Simulation summary

With PET-OMAD-S+D3(BJ) (machine-learned potential), we obtain for In4Se3S [Cm] a lowest optical phonon at the zone centre (negative if imaginary) of 39.55 cm⁻¹.

Calculations on rhombohedral In4GaP2As3 [No. 160] with PET-OMat-S (machine-learned potential) yield a lowest optical phonon at the zone centre (negative if imaginary) of 33.48 cm⁻¹.

With SevenNet-0 (machine-learned potential), we obtain for trigonal HfWN2 [No. 164] a lowest optical phonon at the zone centre (negative if imaginary) of 63.87 cm⁻¹.

With PET-OMat-S (machine-learned potential), we obtain for monoclinic FePtSi2 [No. 4] a lowest optical phonon at the zone centre (negative if imaginary) of 65.31 cm⁻¹.

Calculations on Mn2Fe3 [Fmmm] with PET-OMat-S (machine-learned potential) yield a lowest optical phonon at the zone centre (negative if imaginary) of 73.27 cm⁻¹.

Calculations on rhombohedral HgGaAlO4 [No. 160] with DFT (PBEsol) yield a lowest optical phonon at the zone centre (negative if imaginary) of 27.65 cm⁻¹.

With rev-vdW-DF2, we obtain for rhombohedral GeBiSbTe4 [No. 160] a lowest optical phonon at the zone centre (negative if imaginary) of 32.10 cm⁻¹.

With DFT (LDA), we obtain for monoclinic In2SeS [No. 12] a lowest optical phonon at the zone centre (negative if imaginary) of 40.99 cm⁻¹.

With SevenNet-l3i5 (machine-learned potential), we obtain for monoclinic Co3Cu2 [No. 12] a lowest optical phonon at the zone centre (negative if imaginary) of 158.2 cm⁻¹.

With PET-OMat-S (machine-learned potential), we obtain for trigonal TaNbC [No. 156] a lowest optical phonon at the zone centre (negative if imaginary) of 140.3 cm⁻¹.

Calculations on Fe2SeTe [P-6m2] with PET-OMat-S (machine-learned potential) yield a lowest optical phonon at the zone centre (negative if imaginary) of 83.18 cm⁻¹.

With PET-OMat-S (machine-learned potential), we obtain for LuReNiAl [F-43m] a lowest optical phonon at the zone centre (negative if imaginary) of 128.4 cm⁻¹.